| crystal | space group | system | functional | remark | surface energy [J/m2] |
|---|---|---|---|---|---|
| VRh | P4/mmm | (110) surface, 21.0 Å film | HISS | doubtful: it includes the strain energy of another functional's geometry | 2.64 |
| LaRuIn4 | Pmma | (001) surface, 22.2 Å film | N12 | doubtful: it includes the strain energy of another functional's geometry | 1.02 |
| Pb2Sn2HgS5 | Cm | (010) slab, film thickness 6.2 Å | PET-OMAD-S (machine-learned potential) | - | 0.43 |
| LaAlGe2 | Cmcm | (001) surface, 7.1 Å film | LDA | doubtful: it includes the strain energy of another functional's geometry | 0.61 |
| AcHO2 | P21 | (100) slab, film thickness 12.7 Å | SevenNet-l3i5 (machine-learned potential) | doubtful | 0.45 |
| Li2ZnSiS4 | I-4 | (100) slab, film thickness 8.3 Å | HSE06 | - | 0.57 |
| Fe4CoPd2Ni | P4mm | (110) surface, 9.4 Å film | PBEsol | - | 2.34 |
| Pd3CuGa2 | Ibam | (010) slab, film thickness 13.1 Å | MACE-MPA-0 (machine-learned potential) | - | 0.95 |
| LaCu2InGe | P4/nmm | (100) slab, film thickness 8.5 Å | PBEsol | - | 1.31 |
| MgPdGa | Pnma | (100) slab, film thickness 8.7 Å | PBEsol | - | 1.20 |
| Rh2Si | Pnma | (100) surface, 5.4 Å film | HSE06 | doubtful: it includes the strain energy of another functional's geometry | 2.37 |
| URuB4 | Cmmm | (010) slab, film thickness 4.7 Å | PET-MAD-S 1.6 (machine-learned potential) | - | 2.92 |
| ZrCu2Sn | P63/mmc | (10-10) slab, film thickness 3.7 Å | HSE06 | doubtful: it includes the strain energy of another functional's geometry | 1.65 |
| BiInS3 | Pnma | (001) slab, film thickness 19.5 Å | r²SCAN+SOC | - | 0.12 |
| Ta6Nb | C2/m | (100) surface, 10.3 Å film | SevenNet-l3i5 (machine-learned potential) | - | 2.25 |
| HgZn2S2Te | Imm2 | (100) slab, film thickness 8.0 Å | PBEsol | - | 0.27 |
| Hf2TiMoN2 | Amm2 | (010) surface, 14.9 Å film | optB88-vdW | doubtful: it includes the strain energy of another functional's geometry | 2.66 |
| ScMnRh2 | Fm-3m | (110) slab, film thickness 6.5 Å | r2SCAN | - | 1.90 |
| K2YO6I | Fm-3m | (110) slab, film thickness 11.6 Å | MACE-MPA-0 (machine-learned potential) | - | 1.10 |
| TiVC | I41md | (110) slab, film thickness 6.4 Å | r2SCAN | - | 2.22 |
| BaRh4Sn6 | I-42m | (001) slab, film thickness 9.6 Å | PBEsol | - | 1.05 |
| Sc2Pd2Ga | Immm | (100) slab, film thickness 6.4 Å | HSE06 | doubtful: it includes the strain energy of another functional's geometry | 1.59 |
| NiFe | I41/amd | (101) slab, film thickness 12.5 Å | HSE12s | doubtful: it includes the strain energy of another functional's geometry | 1.27 |
| Fe2Pt3Al | Cmmm | (010) slab, film thickness 5.8 Å | rVV10+SOC | doubtful: it includes the strain energy of another functional's geometry | 1.90 |